Computed values

r2SCAN+rVV10 on r2SCAN geometries predicts that the recoil ejection of Cl from the surface of pristine Ge(100) in the p(2×2) buckled-dimer reconstruction after an uptake of 0.8 HCl nm⁻² (topmost Cl, bonded to 1 surface Ge atom, initial velocity along the outward normal, 1.28 nm² supercell, T = 0 K) (remark: the same calculation in r2SCAN missed its lab check on differences between elements' cohesive energies) has a rigid dissociation energy for loss of neutral Cl (no atoms relaxed) of 3.72 eV.
DFT (r2SCAN) predicts that W on Si's site near the interface of SiO2 on Si3N4 (1.2 Å into the amorphous SiO2 from interface 2, at a site bonded to 1 N + 3 O, Fermi level at the VBM of amorphous Si3N4, against bcc W and Si) (remark: one site in one model; not checked against measurements) has a defect formation energy E_f for q = +2 of 4.15 eV, a defect formation energy E_f for q = +1 of 3.10 eV and a defect formation energy E_f for q = 0 of 4.35 eV.
DFT (PBEsol) gives Ni₅Al₃ in amorphous form (melt-quenched, spin-polarised run started ferromagnetic) (remark: a learned potential made the glass) a DOS at EF of 0.60 states/(eV atom) and an energy above the Cmmm crystal of 0.173 eV/atom.
HISS predicts that As on O's site in monoclinic ZrO2 [P21/c] (on the O site with 4 Zr neighbours at a mean 2.21 Å, net spin 1 μB at charge +4 and 0 μB at charge +3) (remark: it has rearranged away from the named sites; one charge is never the lowest (negative U); the host also self-traps holes; such values missed their lab check) has an Eem for hole capture at q = +3 (vertical, if radiative) of 1.21 eV and a vertical optical ionization energy, hole to the valence band, initial charge state +4 of 3.10 eV.
r2SCAN ΔSCF on r2SCAN+rVV10 geometries predicts that a surface Si atom (bonded to 3 C, and to C of the adsorbate; 0.1 Å above the adsorbate-free surface's top heavy atom) beside reacted SiMe3(NMe2) (split into C4H12NSi (on C and Si) and CH3 (on Si)) on 4H-SiC slab with a bare (112̄0) face (adsorbate coverage of 0.93 per nm²) (remark: its lab check passed, but had no case like this; other products may be lower) has a Si 2p3/2 binding energy (referenced to the vacuum level of the adsorbate-free surface, calibrated to one measured line) of 105.39 eV, a Si 2p3/2 BE shift from the substrate signal of -0.14 eV, an initial-state Si 2p3/2 chemical shift referenced to the substrate signal of -0.37 eV and a screening component of the substrate-referenced silicon 2p3/2 binding-energy shift of 0.23 eV.
harmonic transition-state theory on rev-vdW-DF2 predicts that the dissociation of adsorbed HCOOH into adsorbed COOH and H on C₂H₅-precovered Ru(0001) (4.9 C₂H₅ per nm²) (1.02 nm² of surface per periodic cell) (remark: this method missed its lab check on clean surfaces' barriers; the layer has a lower arrangement that the search missed; the search may have missed a lower arrangement of the layer; the barrier may be far too high, as the top wasn't joined to the reactant; any barrier to entering the layer is left out; no saddle, as the path falls straight to the products) has a common logarithm of the reaction probability per surface collision from the gas phase at 300 °C, layer blocking not included of -0.4.
DFT (PBEsol) gives Sb diffusion along the coincidence interface of Rh(111) with Ti-terminated TiN(111) (matched at 16:13 surface cells, rotated by 13.9°, TiN strained by -0.4% and -0.4%) (remark: the same calculation in r2SCAN missed its lab check; an idealized interface) a segregation energy from the energetically most favorable site in bulk rhodium (negative if exothermic) of -0.24 eV.
hybrid DFT (HSE06) gives Ti on Hf's site in HfO2 [Pca21] (charge -1, spin 1/2, about C1 symmetry, nucleus: O with 1 Ti at 2.12 Å and 3 Hf at 2.12 to 2.22 Å, 2.12 Å from the atom with the most spin) (remark: the electron may be partly the host's own) a smallest-magnitude principal value of the ¹⁷O hyperfine tensor of -0.37 MHz, a ¹⁷O HFC principal value Aii (second largest in magnitude) of 3.80 MHz, a largest-magnitude principal value of the ¹⁷O hyperfine tensor of 4.12 MHz and an A_iso^core(¹⁷O) of 0.03 MHz.
DFT (r2SCAN) gives an O atom (bonded to 2 In, 1 Ga and 1 Zn; to 3 In and 1 Zn without the defect; 2.48 Å from the defect) at interstitial H (charge -1; as a hydroxyl; nearest metals Zn at 2.5 Å, In at 2.7 Å, Zn at 2.7 Å, Zn at 2.8 Å and In at 3.1 Å) in amorphous indium gallium zinc oxide with an atomic ratio of In:Ga:Zn = 2:1:3 (remark: not checked against measurements; a learned potential made the glass; metals trap two of the electrons, and in HSE06 such forms are almost never as stable as charge +1; includes a lasting rearrangement of the glass; without the cell's charged background, about 0.2 eV higher per unit of positive charge; with the core hole its sign may differ) an initial-state O 1s core-level binding energy shift relative to the O average in the defect-free film of -0.83 eV and a ΔEB(O 1s, initial state) with respect to the same site in the defect-free cell of -0.67 eV.
HISS predicts that an As dangling bond (backed by two Ga) with added F near the interface of Al2O3 on As-terminated GaAs(001) (top interface Al₂O₃/GaAs(001) with As termination, no. 1, 0.7 Å on the GaAs side) (remark: one site in one model; the site was built around H, so may be tight; a lower structure may be missing; the passivant doesn't stay bonded at the defect; the defect moves or rebonds away from this site; not checked against measurements) has a passivation reaction energy Er (products minus reactants) using F₂ molecules as the reference, with the Fermi level halfway between the GaAs band edges of -4.95 eV and a passivation energy E_pass (HF in, 1/2 H₂ out, negative = exothermic) at midgap Fermi level of GaAs of -1.91 eV.
DD-r2SCAN gives the Cl–vacancy pair moving on the O sublattice in theta-Al₂O₃ (path: the lowest for long-range travel along one line, charge +1) (remark: not checked against measurements) a migration barrier of 4.71 eV.
DFT (PBEsol) predicts that the band of the O-H stretch of weakly hydrogen-bonded OH bonded to Ga and In (one mode per cell) at the reacting site after the step O-H* + SiH3(NiPr2) → O-SiH3* + HNiPr2 on amorphous InGaZnO₄ with 6.9 OH/nm² (cell covering 1.2 square nanometres) (remark: such values missed their lab check in r2SCAN+rVV10; one small patch, and a learned potential made the glass; the product may have lower forms) has a ν̃_harm of 3514 1/cm.
r2SCAN-D4//ωB97X-D3(BJ) gives the bimolecular oxidative-addition reaction between IrCl₃(g) and CH₄(g) producing IrH(CH₃)Cl₃(g) (remark: the same calculation in ωB97M-V missed its lab check on activation energies; part of the path wasn't followed, so the barrier may be higher; strong spin-orbit coupling is left out) an activation enthalpy on the triplet pathway at 298 K, separated-reactant reference of 9.6 kJ mol⁻¹.
hybrid DFT (HSE06) predicts that Mn(Si) in zinc-blende Si₀.₅Ge₀.₅ (an ordered alloy, charge 0, spin 3/2, about C3v symmetry, nucleus: Si with 4 Ge at 2.37 to 2.40 Å, 4.01 Å from the atom with the most spin, mean of 3 alike) (remark: may be spin-contaminated; sensitive to the k-mesh) has a net unpaired spin inside the atomic Voronoi polyhedron of 0.005 electrons, a Ns↑ − Ns↓ in the atom's PAW sphere of 0.003 electrons, a p-orbital spin population in the atom's PAW sphere of 0.004 electrons and an integrated d spin density inside the atomic PAW sphere of -0.001 electrons.
TASK gives B interstitial near the amorphous Al₂O₃/amorphous InGa₃Zn₂O₈ interface (1.4 Å into the amorphous InGa3Zn2O8 from interface 2, bonded to 4 O at charge +3, bonded to 1 Ga + 2 O at charge +1) (remark: one site in one model; shallow levels aren't counted; includes a wider rearrangement of the stack; the defect moves or rebonds away from this site; its depth differs with its charge) a stable charge state at the VBM of amorphous InGa₃Zn₂O₈ of 3 e and an equilibrium defect charge in the n-type limit, EF = EC of amorphous InGa₃Zn₂O₈ of 1 e.
LAK on r2SCAN geometries predicts that an O atom (bonded to 2 Ga and 1 Zn; 3.19 Å from the defect) at interstitial H (charge +1; as a hydroxyl; nearest metals Zn at 2.4 Å, Ga at 2.6 Å, In at 2.7 Å, Ga at 2.9 Å and Ga at 3.3 Å) in amorphous indium gallium zinc oxide with an atomic ratio of In:Ga:Zn = 1:4:1 (remark: such values missed their lab check; a learned potential made the glass) has a ¹⁷O quadrupole coupling C_Q (eQV_zz/h) of 5.20 MHz.
DD-RSH-CAM predicts that Zr(B) in zinc-blende BP [F4̄3m] (remark: unreliable, as a larger cell changes the relaxation energy greatly; this method missed its lab check on levels) has a Franck–Condon shift for hole capture at charge 0 of 0.55 eV.
r2SCAN-D4/SMD//B3LYP-D4 gives Si-O bond breaking by OH⁻(aq) in SiO₂ modeled as a Si(OSiH₃)(OH)₂-OSiH₃ cluster (etchant 1 mol dm⁻³, 1 additional explicit solvent water, associative mechanism) (remark: this method missed its lab check; with so few waters the barrier may be far off) an effective activation Gibbs energy at 25 °C (maximum rise above the lowest preceding minimum, reactants included) of 52.8 kJ mol⁻¹ and a base-10 logarithm of the per-bond Eyring rate in s⁻¹ at 25 °C and an etchant concentration of 1 mol L⁻¹ of 3.5.
rev-vdW-DF2 predicts that the decomposition of Co(CO)₃(NO)* to Co(CO)₃* + NO* on CO-covered Al/Co-terminated CoAl(110) at 4.4 CO/nm² (0.91 nm² of surface per periodic cell) (remark: the saddle has no imaginary mode on a rigid slab) has a breaking Co-N bond distance at the TS of 2.64 angstrom, a net adsorbate charge at the transition state from Bader analysis of -2.41 e and a ΔZPE‡ (forward) of -0.06 eV.
HSE06 on r2SCAN geometries predicts that Si:Mn (Fd-3m, [Mn] = 7.7×10²⁰ cm⁻³, 1.56% of Si sites) (periodic dopant array, charge state q = 0, cell fixed to the undoped r2SCAN lattice, local symmetry -43m, no SOC) (remark: not checked against measurements; one dopant per cell can't show mixed charge states) has a no. of free carriers per dopant (host conduction or valence band) of 0.00.
r2SCAN-D4 on a saddle from the learned potential OrbMol-v2 predicts that the ligand-exchange pathway from Nb(CH₃O)₅ + Zn(C₂H₅)₂ to Nb(C₂H₅)(CH₃O)₄ + Zn(C₂H₅)(CH₃O) in the gas phase (remark: not checked against measurements; DFT didn't confirm this saddle) has a singlet transition-state energy without ZPE relative to the free reactants of -48.2 kJ mol⁻¹.
r2SCAN+rVV10//rev-vdW-DF2 predicts that BHF₂ adsorbed on the Pt(111) surface (remark: the same calculation in rev-vdW-DF2 missed its lab check; some starts fell apart, so it may be short-lived) has a ΔE_ads (negative for stable adsorption) of -0.15 eV and a reaction energy to form it from the gases HF, BH₃ and H₂ of -3.17 eV.
r2SCAN with a full core hole gives an O atom (neighbours Ga at 1.87 Å (which has 4 O), Ga at 1.89 Å (4 O), Zn at 2.08 Å (4 O), Zn at 2.10 Å (4 O)) in amorphous Ga-Zn-O with Ga:Zn = 1:2 (undefected host, quenched structure no. 7, broadening width 1 eV, energies corrected to reproduce the experimental peak in ZnO) (remark: not checked against measurements; a learned potential made the glass) a X-ray absorption cross-section σ at O K-edge peak 1 of 3 of 1.20 Mb, a σ_abs at O K-edge peak 2 of 3 of 1.25 Mb and a σ_abs at the 3rd of 3 O K-edge peaks of 0.35 Mb.
DD-r2SCAN predicts that the (F(O) + Be(Ga)) complex in beta-Ga₂O₃ (most stable geometry for each charge state) (remark: not checked against measurements) has a trace of the relaxation volume tensor for q = +1, EF at the VBM of -4.3 Å^3 and a defect relaxation volume in charge state +1 at EF = E_CBM of 2.8 Å^3.
DFT (r2SCAN) predicts that a pair of substitutional copper (replacing cobalt) and interstitial carbon atoms in Co [Fm3̄m] (3.04 Å pair in a 108-site cell, 3 host atoms common to both first shells, C–Co coordination number 6) has a minimum C-Co distance of 1.86 angstrom.
harmonic transition-state theory on RPBE//rev-vdW-DF2 gives the reaction Ta((CH3)3CN)(N(CH3)2)3(NH3)* → Ta((CH3)3CN)(N(CH3)2)3* + NH3* on N-terminated ε-TaN(10-11) (remark: a pose with a barely broken bond is lower) a log10(kf/s⁻¹) at 200 °C of 11.2, a log10(kf/s⁻¹) at 300 °C of 11.6 and a log10(kf/s⁻¹) at 400 °C of 11.9.
LAK on r2SCAN geometries gives a Ga atom (bonded to 4 O; 3.18 Å from the defect) at an O vacancy (charge 0; the missing O was bonded to 2 Ga and 2 Zn; nearest metals Ga at 1.3 Å, Zn at 1.8 Å, Zn at 2.0 Å, Ga at 2.4 Å and Ga at 3.2 Å) in amorphous indium gallium zinc oxide with an atomic ratio of In:Ga:Zn = 1:2:1 (remark: such values missed their lab check; a learned potential made the glass; includes a lasting rearrangement of the glass) a ⁷¹Ga C_Q of 11.2 MHz.
DFT (r2SCAN) predicts that GaAlAs2 (P-4m2) with Be on 12.5% of the Ga sites (1.4×10²¹ cm⁻³) (ordered alloy, periodic array of neutral dopants, at the undoped r2SCAN lattice, no spin-orbit coupling) (remark: the same calculation in HSE06 missed its lab check) has an absorption-edge blueshift of 0.446 eV, a hole optical effective mass of 0.518 mₑ and an ωp (unscreened) of 1.91 eV.
DFT (r2SCAN) predicts that Al₀.₇₅Sc₀.₂₅N in the flat-layer P6_3/mmc-type hexagonal structure (planarity imposed), with Mg on 8.33% and Si on 8.33% of cation sites (zero stress, one Al₂₈Sc₁₂Si₄Mg₄N₄₈ special quasirandom structure (SQS)) (remark: not checked against measurements) has a relative energy with respect to the wurtzite phase of 132.6 meV per formula unit.
LAK on r2SCAN geometries predicts that an O atom (bonded to 1 In, 1 Ga and 1 Zn; 3.15 Å from the defect) at interstitial H (charge -1; as a hydroxyl; nearest metals Zn at 2.4 Å, Zn at 2.5 Å, Ga at 2.9 Å, Ga at 3.2 Å and In at 3.3 Å) in amorphous indium gallium zinc oxide with an atomic ratio of In:Ga:Zn = 3:1:2 (remark: such values missed their lab check; a learned potential made the glass; it may ionize in a larger cell; metals trap two of the electrons, and in HSE06 such forms are almost never as stable as charge +1; includes a lasting rearrangement of the glass) has a ¹⁷O quadrupole coupling C_Q (eQV_zz/h) of 4.87 MHz.
r2SCAN+rVV10 gives ZrCl4 adsorbed on α-cristobalite SiO2(101) with 4.9 OCH3 per nm² (coverage 0.61 per nm², intact) (remark: distant slab atoms move, so it may depend on the cell's size) a net Bader charge of the adsorbate of -0.06 e and a vacuum-level change caused by the adsorbate of 0.76 eV.
PBEsol on rescaled r2SCAN geometries gives Brᵢ in AlNi₃ [Pm3̄m] (p(Br₂) = 1 bar, compound formation neglected) (remark: not checked against measurements; run without spin, though r2SCAN would give the crystal moments; the small cell strains the interstitial, raising its energy) a common logarithm of the equilibrium Br-to-host atom ratio in solid solution at 100 °C of -73.9, a common logarithm of the equilibrium Br-to-host atom ratio in solid solution at 400 °C of -43.2 and a common logarithm of the equilibrium Br-to-host atom ratio in solid solution at 800 °C of -29.0.